Simulation summary

Compound; Symmetry; Case; Theory; Result
monoclinic Ti3Te4; No. 12; pressure: 4.5 GPa; r²SCAN; density of electronic states g(E) within roughly 0.2 eV on either side of the Fermi level 0.701 states/eV per atom
rhombohedral Co5BiO8; No. 166; -; r²SCAN; maximum atom-resolved spin moment 2.680 μ_B
rhombohedral RuZrNbN2; No. 160; -; r²SCAN; density of electronic states g(E) within roughly 0.2 eV on either side of the Fermi level 0.541 states/eV per atom
trigonal InSnCrCl6; No. 143; -; N12; net magnetic moment μ 0.3 Bohr magnetons per atom